Computed values

crystal  symmetry  case  method  remark  result
α-cristobalite SiO2(101) with 4.9 × 10¹⁴ NH2 cm⁻²  -  etch step (*O)2SiF2 + HF(g) + H2O(g) → (*O)SiF3 + *OH + H2O(g) (HF breaking the Si-O back bond, with H2O as the proton's relay; once the site has reacted with 1 HF), computational cell spanning 1.63 nm² in the surface plane  HSE06-D3(BJ)//r2SCAN+rVV10 with a CCSD(T) cluster correction  not checked against measurements; a better way to the gas may need less; the surface is metastable, as it has a lower form  energy required to desorb the volatile reaction product 0.58 eV
[CeF3(OH)(H2O)2]⁻ dissolved in water  -  roughly octahedral, doublet  ωB97M-V/SMD//B3LYP-D4 with no outer waters  -  minimum Ce–F Wiberg bond order 0.65; largest Ce–F Wiberg bond order 0.67; Ce–OH Wiberg bond index 0.45; lowest Ce–OH2 Wiberg bond index 0.16; max Wiberg BO for Ce–aqua bonds 0.17
NbC  Fm-3m  Mn migration by the vacancy mechanism, on C's site, paired with a vacancy of C, rich limits set by the pure elements or spontaneous vacancies, ignoring other compounds  DFT-r2SCAN  this method missed its lab check; diffusion in real samples may be far faster  activation energy for diffusion including vacancy formation in the niobium-rich limit 1.88 eV; activation energy for diffusion including vacancy formation in the carbon-rich limit 1.95 eV
thermal atomic layer deposition of molybdenum on Mo(111) from Mo(η3-allyl)Cp(CO)2 with CH3OH as the co-reactant  -  doses: 10 Pa for 2 s then 100 Pa for 10 s, with 5 s purges  a mean-field microkinetic model on RPBE//rev-vdW-DF2 (worse than guessing on published processes)  this model missed its lab check; the precursor already loosens a ligand as it lands; the model has no sink for the precursor's carbon, so any that stays limits growth; no growth of Mo, with solid Mo2C favoured; that may be false, as this functional puts deposition too far uphill  net GPC (Mo, 400 °C) 0.00 atoms/nm²
rhombohedral LaAlO3  -  La monovacancy adjacent to substitutional N on the O site (VLa–NO), ground-state structure at each charge state q  DFT-r2SCAN  rough, as the host's stress is far from linear; the supercell may bias an open shell's anisotropy; not checked against measurements  dE_f/dε_∥ ((001) biaxial strain, tension positive, charge state -3, E_F = E_VBM) 5 meV/%; dE_f/dε for uniaxial stress ∥ [100] (ε > 0 in tension, q = -3, E_F = E_VBM, min. over orientations) -40 meV/%; formation energy change per unit tensile strain under [100] uniaxial stress, highest value over orientations, q = -3, E_F at the valence band maximum 22 meV/%
amorphous indium tin oxide (In:Sn = 5:1 in atomic ratio) with interstitial hydrogen  -  charge state -1, H forms a hydroxyl on an O with two In neighbours (2.06, 2.06 Å), nearest other O 1.41 Å from H  DFT-r2SCAN  a learned potential made the glass; this method's wavenumbers just missed their lab check  O-H stretching vibration wavenumber without anharmonic correction 2017 cm^-1; r(O–H) 1.056 angstrom; net Bader charge of H 0.64 e
non-crystalline HfSiO4  -  reaction Si-O + HCl → Si-Cl + H-O of one molecule with one Si-O bond, for one 1.61 Å Si–O bond chosen for a low-energy transition state, attacked Si bonded to 4 O, leaving O bonded to 1 Si and 1 Hf with a bond angle of 109°  r2SCAN+rVV10  a learned potential made the glass; the molecule splits at another bond first; the attacked bond doesn't fully break  calculated supercell band gap at Γ in the product state 4.93 eV
beta-Si3N4  P6_3/m  substitutional vanadium on the Si site, charge -1, spin 1, about Cs symmetry, nucleus: V with 4 N at 1.88 to 1.94 Å, part of the defect and with the most spin  DFT-HSE06  transition-metal guests' couplings missed their lab check; the orbital term is left out, and may be large  ⁵¹V isotropic HFCC -95.5 MHz; ⁵¹V anisotropic hyperfine coupling constant b (A_∥ = A_iso + 2b) -17.6 MHz
reaction Rh(Me-amd)(CO)2* → Rh(Me-amd)(CO)* + CO* on Rh(111) precovered with 5.7 NH per nm²  -  1.57 nm² cell, Me-amd: N,N'-dimethylacetamidinate  rev-vdW-DF2  this method missed its lab check on clean surfaces' barriers  activation energy from the adsorbed reactant 0.26 eV; energy of the activated complex relative to the reactant in the gas phase -2.10 eV; TS energy shift, covered minus clean surface, gas-referenced 1.27 eV
reconstructed C54 TiSi2(001) slab with 0.6 O per nm² adsorbed  -  simulation cell with a 1.57 nm² cross-section parallel to the surface  r2SCAN+rVV10  a rebuilt layer, which a real surface needn't reach; from a provisional projection  mean ICOHP of the intact back bonds to Si, Ti before the modification (surface Si bonded to 1 O of the added atoms) -3.00 eV; mean ICOHP of the intact back bonds to Si, Ti after the modification (surface Si bonded to 1 O of the added atoms) -2.97 eV
beta-Ga2O3  C2/m  Ga interstitial adjacent to substitutional Ca on the Ga site (Ga_i–Ca_Ga), charge 0, on the Ga site with 6 O at 1.94 to 2.07 Å, atom: Ca with 6 O at 2.17 to 2.32 Å, part of the defect  PBEsol ΔSCF on r2SCAN geometries  such values missed their lab check, which had only other elements  Ca 2p binding energy minus that of calcium substituting for gallium in charge state -1 0.57 eV
CH3CHCH3* → CH3CHCH2* + H* on Al/Cu-terminated θ-CuAl2(101)  -  -  r2SCAN+rVV10//rev-vdW-DF2  not checked against measurements  reaction energy relative to isolated adsorbed species, without coadsorbate interactions 0.65 eV
(0001) surface of fluorinated α-Al2O3, 15.3 F atoms/nm²  -  ligand transfer F* + AlCl(CH3)2 → CH3* + AlFCl(CH3), which hands CH3 to a top Al atom (originally bonded to 3 O and 3 F; already with 2 CH3 in place of as many F), simulation cell with a 1.37 nm² cross-section parallel to the surface  rev-vdW-DF2//r2SCAN+rVV10  not checked against measurements; a surface atom is also pulled from its site; other bonds change too  ΔE_r from isolated reactants to desorbed products 1.28 eV; ΔE_rxn (separated reactants → adsorbed products, before desorption) 0.29 eV; desorption energy of the gaseous reaction product 0.99 eV
a (110) superlattice of perovskite CaTiO3 and CaHfO3  -  1 and 1 cation planes in turn, stress-free, space group P21/c  r2SCAN+rVV10  not checked against measurements  calculated band-gap energy 3.80 eV
Ta(110) (clean surface)  -  ordered monolayer of the phosphonic acid C11H25O3P (R-PO(OH)2 → RPO3H* + ½ H2, R = undecyl)  BEEF-vdW on rev-vdW-DF2 geometries  this kind of calculation missed its lab check  most stable coverage by energy per molecule (among 3.72, 4.35 and 5.21) 4.35 molecules/nm²
Ga_Ta in a-Cu50Ta50  -  arithmetic mean over sites  DFT-r2SCAN  this method missed its lab check; a learned potential made the glass; only 2 sites gave a value; sites were chosen for an easy hop of the host's atom  ΔE_a vs Ta self-diffusion, vacancy hop (barrier difference − binding) -0.08 eV
ZrN  Fm-3m  Y on Zr's site  RPBE on r2SCAN geometries  not checked against measurements  heat of solution of yttrium (references: bulk Y and bulk Zr) 0.14 eV
bare MgO(100)  -  ligand transfer O* + MoF6 → O-MoF5* + F*, which hands F to a top Mg atom (originally bonded to 5 O), 1.41 nm² cell  r2SCAN+rVV10  not checked against measurements; a higher saddle may lie on the way; a lower path may exist; the path was followed in a higher electronic state  ΔE‡ relative to the adsorbed state 1.62 eV; transition state energy with respect to the separated reactants -0.77 eV
TiAl3 intermetallic  I4/mmm  migration of the I interstitial, at the energy minimum I displaces one Al atom and sits on its lattice site  DFT-r2SCAN  not checked against measurements; the lowest interstitial has a host atom off its site, which may take a high barrier to reach; a lower, broken-up form of the interstitial isn't counted; the small cell strains the saddle, raising its energy; a lower path may have been missed; reaching this path from the most stable site may cost more  E_m in the (001) plane (w/o ZPE) 2.32 eV; ZPE-corrected diffusion barrier in the (001) plane 2.32 eV
MgZnO2  Pmc21  Au on Zn's site, an ordered alloy  DFT-r2SCAN  -  Bader charge of the Au atom in charge state +2 1.19 e; Bader charge of the Au atom in charge state 0 0.64 e; Bader charge of the Au atom in charge state -1 0.20 e
SiH3Cl* → SiH2Cl* + H* step on Si-terminated NbSi2(10-12) at a CH3 precoverage of 7.8 nm⁻²  -  1.53 nm² of surface per periodic cell  harmonic transition-state theory on optB88-vdW//rev-vdW-DF2  the same calculation in rev-vdW-DF2 missed its lab check on clean surfaces' barriers; the surface itself rearranges; the layer rearranges into a higher form than its reference, and a lower one may exist; may include a further rebuilding of the surface; any barrier to entering the layer is left out  log10 of the probability of reaction per impinging gas molecule at 300 °C, provided the layer does not block it -3.2
Si–N bond cleavage by H3PO4 together with H3O⁺ in the silicon nitride cluster model Si(NHSiH3)F2-NHSiH3 in aqueous solution  -  associative mechanism, 3 additional explicit waters, preformed etchant complex at 1 mol/L  ωB97M-V/C-PCM//B3LYP-D4  this method missed its lab check; the vibrations don't confirm a saddle  Gibbs energy at 25 °C of the second transition state, where the silicon–nitrogen bond breaks, referenced to infinitely separated reactants 31.9 kJ mol⁻¹
HfO2  Pca21  N on O's site next to Ta on Hf's site, in its lowest form at each charge  DD-r2SCAN  the supercell may bias an open shell's anisotropy; not checked against measurements  dE_f/dε_∥ ((001) biaxial strain, tension positive, charge state -1, E_F = E_VBM) -16 meV/%; strain derivative of the defect formation energy under uniaxial tension along [100], charge state -1, Fermi level at the VBM 27 meV/%
boron nitride  F4̄3m, #216  copper substituting for boron, charge state 0, spin S = 1, roughly C2v local symmetry  DD-PBE0 on HSE06 geometries  -  spin population summed over all B atoms 0.01 electrons; spin population summed over all Cu atoms 0.80 electrons; spin population summed over all N atoms 1.19 electrons
In-Y co-doped h-BN-like AlN (8.33% In, 8.33% Y of cation sites), constrained to be planar  -  cell and ions relaxed to zero stress, single Al40In4Y4N48 SQS cell  DFT (LDA)  not checked against measurements  E − E_wz 225.6 meV per formula unit
amorphous In-Ga-Zn oxide (In:Ga:Zn = 1:3:6)  -  Zn atom (bonded to 5 O at 2.01 to 2.36 Å), defect-free, quenched sample 5  r2SCAN with semicore states  such values missed their lab check; a learned potential made the glass  C_Q(⁶⁷Zn) 16.9 MHz
rhombohedral AlF3  -  substitutional vanadium on the Al site  DFT-r2SCAN  -  local magnetic moment on the V atom in charge state -1, within its PAW sphere 2.71 Bohr magnetons
amorphous ternary oxide containing indium and gallium in a mole ratio of 1 to 2  -  Ga atom (bonded to 4 O; 3.85 Å from the defect) at an O vacancy (charge +2; the missing O was bonded to 3 Ga; nearest metals Ga at 1.8 Å, Ga at 2.1 Å, Ga at 2.8 Å, In at 3.1 Å and Ga at 3.5 Å)  HSE06 on r2SCAN geometries  such values missed their lab check; a learned potential made the glass  ⁷¹Ga quadrupolar coupling constant C_Q -20.3 MHz
S/Ge(100), coverage 1.6 S nm⁻², adsorbed on the clean p(2×2) buckled-dimer reconstruction  -  simulation cell with a 1.28 nm² cross-section parallel to the surface  r2SCAN+rVV10  a rebuilt layer, which a real surface needn't reach; this method missed its lab check on level shifts  valence-band maximum (VBM) of the upper half-slab on the absolute vacuum scale -5.16 eV; LUMO energy of the top half of the slab with respect to the vacuum level -4.53 eV
reaction W((CH3)3CN)2(N(CH3)2)2* → W(CH3C(CH2)(CH3)N)((CH3)3CN)(N(CH3)2)2* + H* on Si-terminated tetragonal WSi2(112)  -  -  optB88-vdW//rev-vdW-DF2  the same calculation in rev-vdW-DF2 missed its lab check  energy of the activated complex relative to the reactant in the gas phase -1.42 eV
SiI2 on Mo3Si(110) with Si termination and an Cl precoverage of 4.4 per nm²  -  1.35 nm² of surface per periodic cell  r2SCAN+rVV10//rev-vdW-DF2  the same calculation in rev-vdW-DF2 missed its lab check on clean surfaces; an adsorbed state may be short-lived  change in adsorbate binding energy from the clean surface (positive = weakened, negative = strengthened) -0.16 eV
Co_Sc at the CSL interface between Al3Sc(111) and bilayer graphene  -  one solute atom per 0.87 nm², matched at 3:16 surface cells, rotated by 30°, graphene strained by 1.8% and 1.8%  r2SCAN+rVV10  not checked against measurements; an idealized interface, with no sites tried inside the graphene  impurity segregation energy at the most favourable site with respect to a substitutional lattice site in bulk Al3Sc (negative = exothermic) -0.77 eV